First-principles data

formula, symmetry, functional, remark, energy relative to the composition-weighted average of Hg2Zn2S3Se and Cd2Zn2S3Se in their Cm forms [meV per atom]
ordered Cd0.25Hg0.25Zn0.5S0.75Se0.25, "Cm, #8", r2SCAN+D4, doubtful: it includes the strain energy of another functional's geometry, -2.039